La₂FeScO₆ (R3̄), -1.5% uniaxial strain along [0001] | PET-OMat-S (machine-learned potential) | strain-induced change in total energy 1.846 meV atom⁻¹ | σ (uniaxial, tension positive) -3.103 GPa
GaAlN2 (P3m1), -1% uniaxial strain along [11-20] | PET-MAD-S 1.6 (machine-learned potential) | strain-induced change in total energy 1.025 meV atom⁻¹ | σ (uniaxial, tension positive) -3.125 GPa
MgCdHg₃ZnTe₆ (P1), +1.2% uniaxial strain along [010] | r2SCAN | strain-induced change in total energy 0.587 meV atom⁻¹ | σ (uniaxial, tension positive) 0.495 GPa
ordered Hf₀.₄Zr₀.₆S₂, two-dimensional structure, -2.4% biaxial strain in its plane | PET-MAD-S 1.6 (machine-learned potential) | strain-induced change in total energy 12.88 meV atom⁻¹ | mean in-plane 2D stress (positive = tensile) -2.294 N/m
Co₂CuAl₂ (R3̄m), -3.6% biaxial strain in the (0001) plane, other dimensions held | PBE (remark: doubtful) | strain-induced change in total energy 38.40 meV atom⁻¹ | direction-averaged in-plane stress σip (positive for tension) -13.29 GPa
O3-NaScO₂, +3% biaxial strain in the (0001) plane, other dimensions held | PBEsol | strain-induced change in total energy 20.36 meV atom⁻¹ | direction-averaged in-plane stress σip (positive for tension) 9.142 GPa
In₄AlGaSb₆ (P3m1), -1.6% biaxial strain in the (0001) plane | PET-MAD-S 1.6 (machine-learned potential) | strain-induced change in total energy 5.010 meV atom⁻¹ | direction-averaged in-plane stress σip (positive for tension) -1.532 GPa
Sn₃S₅Se (P3m1), -2.25% biaxial strain in the (0001) plane | PET-OMAD-S+D3(BJ) (machine-learned potential) | strain-induced change in total energy 10.08 meV atom⁻¹ | direction-averaged in-plane stress σip (positive for tension) -3.484 GPa
ordered In₀.₅Ga₀.₅Se (R3m), +4.5% uniaxial strain along [1-100] | r²SCAN+D3(BJ) | strain-induced change in total energy 11.63 meV atom⁻¹ | σ (uniaxial, tension positive) 3.098 GPa
Li₆Hf₂O₇ (C2/c), -2.4% uniaxial strain along [100] | SevenNet-0+D3(BJ) (machine-learned potential) | strain-induced change in total energy 3.404 meV atom⁻¹ | σ (uniaxial, tension positive) -4.449 GPa
monoclinic ZrO2 (P21/c), -4.5% biaxial strain in the (001) plane, other dimensions held | PBEsol | strain-induced change in total energy 82.51 meV atom⁻¹ | direction-averaged in-plane stress σip (positive for tension) -26.83 GPa
selenium (P3₁21), -2.25% biaxial strain in the (0001) plane | PBE+D3(BJ) | strain-induced change in total energy 2.585 meV atom⁻¹ | direction-averaged in-plane stress σip (positive for tension) -0.797 GPa
ordered Sn₀.₂₅Ge₀.₅Si₀.₂₅ (Cm), +3% uniaxial strain along [100] | GFN1-xTB (tight binding) | strain-induced change in total energy 6.424 meV atom⁻¹ | σ (uniaxial, tension positive) 2.662 GPa
GeSi2N4 (R3m), -3% uniaxial strain along [0001] | GFN1-xTB (tight binding) | strain-induced change in total energy 11.08 meV atom⁻¹ | σ (uniaxial, tension positive) -12.61 GPa
Ti₂CN (P4/mmm), +1.6% uniaxial strain along [100] | PET-MAD-S 1.6 (machine-learned potential) | strain-induced change in total energy 3.116 meV atom⁻¹ | σ (uniaxial, tension positive) 6.265 GPa
copper(I) tetrachloroaluminate (P2/m), +2.4% uniaxial strain along [100] | r2SCAN (remark: doubtful: it includes the strain energy of another functional's geometry) | strain-induced change in total energy -1.868 meV atom⁻¹
Mg₂AuCu₃ (R3̄m), +1.5% biaxial strain in the (0001) plane | SevenNet-l3i5 (machine-learned potential) | strain-induced change in total energy 2.823 meV atom⁻¹ | direction-averaged in-plane stress σip (positive for tension) 1.895 GPa
Mg2CdO3 (Immm), -1.5% biaxial strain in the (001) plane | PET-OMat-S+D3(BJ) (machine-learned potential) | strain-induced change in total energy 4.635 meV atom⁻¹ | direction-averaged in-plane stress σip (positive for tension) -4.672 GPa
WSSe (P-6m2), +4.5% biaxial strain in the (0001) plane, other dimensions held | PBE+D3(BJ) | strain-induced change in total energy 56.64 meV atom⁻¹ | direction-averaged in-plane stress σip (positive for tension) 10.17 GPa
stishovite (silica), +3.6% shear strain between [100] and [001] | non-SCC DFTB (tight binding) | strain-induced change in total energy 8.517 meV atom⁻¹ | shear stress 10.12 GPa
InGaSb2 (P3m1), -2% biaxial strain in the (0001) plane | PBEsol | strain-induced change in total energy 9.162 meV atom⁻¹ | direction-averaged in-plane stress σip (positive for tension) -2.207 GPa
face-centered cubic cobalt, +2.4% biaxial strain in the (001) plane, other dimensions held | EAM (force field) | strain-induced change in total energy 16.88 meV atom⁻¹ | direction-averaged in-plane stress σip (positive for tension) 9.455 GPa
cristobalite-type boron arsenate, -1.5% biaxial strain in the (110) plane | PET-OMat-S (machine-learned potential) | strain-induced change in total energy 2.046 meV atom⁻¹ | direction-averaged in-plane stress σip (positive for tension) -1.841 GPa
Li3Cu4NbO8 (C2/m), +2.4% uniaxial strain along [001], other dimensions held | MACE-MPA-0 (machine-learned potential) | strain-induced change in total energy 2.993 meV atom⁻¹ | σ (uniaxial, tension positive) 3.788 GPa
Li₂CuN (P3m1), +3% uniaxial strain along [11-20] | PET-MAD-S 1.6 (machine-learned potential) | strain-induced change in total energy 2.798 meV atom⁻¹ | σ (uniaxial, tension positive) 2.759 GPa
Cu6SbAsSe8 (Amm2), +1.5% biaxial strain in the (001) plane | PET-OMat-S (machine-learned potential) | strain-induced change in total energy 1.846 meV atom⁻¹ | direction-averaged in-plane stress σip (positive for tension) 0.889 GPa
Ga₆P₂As₃Sb (Cm), +6.75% shear strain between [100] and [010] | SevenNet-l3i5 (machine-learned potential) | strain-induced change in total energy 8.847 meV atom⁻¹ | shear stress 1.798 GPa
In₂AlN₃ (Cmc2₁), -1.6% biaxial strain in the (100) plane | PET-OMat-S (machine-learned potential) | strain-induced change in total energy 5.849 meV atom⁻¹ | direction-averaged in-plane stress σip (positive for tension) -4.199 GPa
NaSr₂LaTi₄O₁₂ (P4̄2m), -1.6% biaxial strain in the (001) plane | PET-OMat-S (machine-learned potential) | strain-induced change in total energy 5.782 meV atom⁻¹ | direction-averaged in-plane stress σip (positive for tension) -4.918 GPa
InAlN2 (P3m1), -1% biaxial strain in the (11-20) plane | PBE | strain-induced change in total energy 2.500 meV atom⁻¹ | direction-averaged in-plane stress σip (positive for tension) -3.003 GPa
ordered LiAlSi₀.₅Ge₁.₅O₆ (P1), -0.8% uniaxial strain along [100] | PET-OMat-S (machine-learned potential) | strain-induced change in total energy 0.358 meV atom⁻¹ | σ (uniaxial, tension positive) -1.311 GPa
WMo3S8 (Cm), +0.5% uniaxial strain along [001] | PBE+D3(BJ) | strain-induced change in total energy 0.294 meV atom⁻¹ | σ (uniaxial, tension positive) 1.086 GPa